Calculated properties

According to r²SCAN, a Zn atom (bonded to 4 O; 3.69 Å from the defect) at an O vacancy (charge +2; the missing O was bonded to 1 In, 1 Ga and 1 Zn; nearest metals In at 2.1 Å, Zn at 2.2 Å, Ga at 2.4 Å, Zn at 2.9 Å and Zn at 3.0 Å) in amorphous-phase InGaZnO$_{4}$ (remark: not checked against measurements; a learned potential made the glass; without the cell's charged background, about 0.2 eV higher per unit of positive charge; with the core hole its sign may differ) has an initial-state zinc 1s core-electron binding energy minus its mean value in the film without defects of 0.20 eV and an initial-state chemical shift of the Zn 1s XPS binding energy from the same atom's defect-free value of -0.02 eV.